Computed values

Compound  Space group  System  Theory  Remark  Result
elementary step SiCl4* → SiCl3* + Cl* on the Co/Si-terminated CoSi(100) surface precovered by 0.6 iPr-dad nm⁻²  -  1.56 nm² cell, iPr-dad: 1,4-diisopropyl-1,4-diazabutadiene  harmonic transition-state theory on optB88-vdW//rev-vdW-DF2  the same calculation in rev-vdW-DF2 missed its lab check on clean surfaces' barriers; any barrier to entering the layer is left out; DFT didn't follow the whole path; may be too fast, as any rise to the separated fragments isn't counted  common logarithm of the reaction probability per surface collision from the gas phase at 300 °C, layer blocking not included -0.1
the reaction Ir(MeCp)(cod)* → Ir(cyclo[CCH2CH2CHCHCH2CH2CH])(MeCp)* + H* on Ir(111) precovered with 5.0 O per nm²  -  1.61 nm² cell, cod: 1,5-cyclooctadiene  RPBE//rev-vdW-DF2  any barrier to entering the layer is left out  transition-state energy referenced to the vapour-phase reactant 1.57 eV
H-terminated Ge(100)-(2×1), one H per dimer atom, with 2.3 HCl per nm² adsorbed  -  reaction HCl(g) → HCl(surface, split or whole), cell area 1.28 nm²  RPBE//r²SCAN+rVV10  r2SCAN+rVV10 missed its lab check on metals; a rebuilt layer, which a real surface needn't reach  integral reaction energy at this coverage, averaged from zero coverage -0.14 eV; ΔEr averaged over the coverage interval starting at 1.6 nm⁻² and ending at this coverage 0.09 eV
the reaction SiHCl3* → SiHCl2* + Cl* on Si-terminated Mo3Si(110) precovered with 8.9 Si per nm²  -  1.35 nm² cell  optB88-vdW//rev-vdW-DF2  the same calculation in rev-vdW-DF2 missed its lab check on clean surfaces' barriers  transition-state energy relative to the adsorbed reactant 0.75 eV; reverse barrier referenced to the products adsorbed separately 1.53 eV; transition-state energy referenced to the vapour-phase reactant 0.15 eV
Si2N2O  Cmc21  Mn on Si's site, charge -2, spin 5/2, about C1 symmetry, nucleus: Si with 3 N at 1.64 to 1.75 Å and 1 O at 1.65 Å, 3.01 Å from the atom with the most spin, mean of 2 alike  HSE06  -  spin-up minus spin-down electron count in the atom's Voronoi cell 0.013 electrons; s-projected spin magnetization within the atom's PAW sphere 0.002 electrons; PAW-sphere p spin population of the atom 0.004 electrons; d contribution to the site's PAW-sphere spin magnetisation 0.004 electrons
TiN(100) clean surface  -  reaction H2O → OH* + H* (dissociative adsorption), surface supercell of 1.16 nm²  rev-vdW-DF2//r²SCAN+rVV10  not checked against measurements; its electronic state is in doubt  ΔE_ads before reaction (negative if bound) -0.61 eV; reaction energy with the separated reactants as the zero of energy, to the product -0.40 eV
Ga-Zn-O in the amorphous phase (Ga:Zn at. ratio 5:1)  -  O atom (neighbours Ga at 1.86 Å (which has 4 O), Ga at 1.86 Å (4 O), Ga at 1.95 Å (5 O)), defect-free, quenched sample 4, rearranged to a lower-energy structure, broadened by 1 eV, energy axis aligned to the experimental ZnO peak  r²SCAN with half a core hole  such values missed their lab check; a learned potential made the glass  photon energy at which the O K-edge absorption cross section first reaches 0.25 Mb 532.91 eV; O K-edge XAS centroid (528–548 eV) 539.37 eV; O K-edge NEXAFS peak position (1st of 4) 534.8 eV; hν at the 2nd of 4 O K-edge absorption maxima 537.3 eV; energy of the 3rd of 4 absorption maxima at the oxygen K edge 539.5 eV; O K-edge XANES peak energy (peak 4 of 4) 545.4 eV
amorphous Ga-Zn oxide (Ga:Zn = 1:2)  -  Ga atom (with a share of the trapped electrons; neighbours O at 1.89, 1.96 and 1.97 Å; nearest metal Zn at 2.41 Å; 5.71 Å from the defect) at interstitial H (charge -1; as a hydroxyl; nearest metals Zn at 2.2 Å, Zn at 2.4 Å, Zn at 2.4 Å, Zn at 2.5 Å and Zn at 2.6 Å)  r2SCAN  a learned potential made the glass; metals trap two of the electrons, and in HSE06 such forms are almost never as stable as charge +1; includes a lasting rearrangement of the glass  s-electron gain inside the atomic sphere vs. the same atom with no defect 0.14
bare InAs(110)  -  reaction AlMe3 → AlMe2* + Me* (dissociative adsorption), 1.57 nm² cell  transition-state theory on ωB97M-V//r²SCAN+rVV10  r2SCAN+rVV10 missed its lab check on barriers  log10(k/s⁻¹) from the adsorbed state at 100 °C 7.1; log10(k/s⁻¹) from the adsorbed state at 200 °C 8.4; log10(k/s⁻¹) from the adsorbed state at 300 °C 9.2; log10(k/s⁻¹) from the adsorbed state at 400 °C 9.8
Te-substituted AlSb (F-43m, 3.12% Te occupancy on the Sb site, 5.4×10²⁰ cm⁻³)  -  without spin-orbit coupling, r2SCAN+rVV10 cell size and shape kept as before doping, periodically spaced neutral dopants  TASK on r²SCAN geometries  not checked against measurements; the sampled k-points may miss some valleys  Fermi level position above the CBM (pristine host, same electron density, compensating jellium) 0.193 eV
an O vacancy with added F near the interface of amorphous HfO2 on amorphous Al2O3  -  5.0 Å into the amorphous Al2O3 from interface 1  r2SCAN  one site in one model; not checked against measurements  binding energy of F relative to a free F atom (positive if bound), Fermi level at the CBM of amorphous HfO2 5.19 eV
pair of neutral Lu and Re atoms in vacuum  -  lowest-energy spin-unrestricted solution found  scalar-relativistic r²SCAN  -  expectation value of the total spin-squared operator S² at r = 0.9 Å 0.00; expectation value of the total spin-squared operator S² at r = 1 Å 0.00; expectation value of the total spin-squared operator S² at r = 1.1 Å 0.00; expectation value of the total spin-squared operator S² at r = 1.2 Å 0.00; expectation value of the total spin-squared operator S² at r = 1.3 Å 0.00; expectation value of the total spin-squared operator S² at r = 1.4 Å 0.00
4H-SiC  P63mc  Si on C's site next to Ti on Si's site, 4H polytype, charge +1, spin 1/2, on the quasi-cubic site of C and the quasi-cubic site of Si, about C3v symmetry, nucleus: Ti with 4 C at 1.97 to 2.16 Å and 4 Si at 2.49 to 2.57 Å, part of the defect, 2.49 Å from the atom with the most spin  HSE06  -  spin-up minus spin-down electron count in the atom's Voronoi cell 0.211 electrons; s-projected spin magnetization within the atom's PAW sphere 0.001 electrons; PAW-sphere p spin population of the atom 0.017 electrons; d contribution to the site's PAW-sphere spin magnetisation 0.164 electrons
α-quartz silica  -  Na–Al complex (Na_i–Al_Si), charge -1, spin 1/2, about C1 symmetry, nucleus: O with 2 Si at 1.59 to 1.78 Å and 1 Na at 2.39 Å, 1.78 Å from the atom with the most spin  r²SCAN on HSE06 geometries  this charge is never the stable one; in a test radical the isotropic part was over 25% off the all-electron value  ¹⁷O A_iso -134 MHz; electron–nuclear dipolar coupling constant T for ¹⁷O (A∥ = A_iso + 2T) -17.8 MHz
SiO2 (nitrided) on SiC (4H polytype, polar planes)  -  C atom (bonded to 4 Si at 1.83 to 1.90 Å; 2.2 Å from the defect's centre; 4.0 Å into the 4H-SiC from the interface at the Si face (0001) of 4H-SiC) at interstitial H (charge -1; 2.5 Å into the 4H-SiC from the interface at the Si face (0001) of 4H-SiC) in a stack  PBEsol ΔSCF on HSE06 geometries  atoms' shifts narrowly missed their lab check; one small model of the interface  defect-induced shift in the C 1s binding energy of the same atom -0.68 eV; initial-state component of the C 1s CLS vs. the same atom in the defect-free cell -0.68 eV; C 1s chemical shift due to final-state effects, relative to the same atom in the defect-free system 0.00 eV
nitrogen-vacancy–fluorine complex near the interface of Si3N4-capped polar GaN  -  interface 2 (Si3N4 on N-polar GaN(000-1)), 6.0 Å into the GaN  r2SCAN  one site in one model; the same calculation in HSE06 missed its lab check  Et − Ev (+2/0), GaN 2.02 eV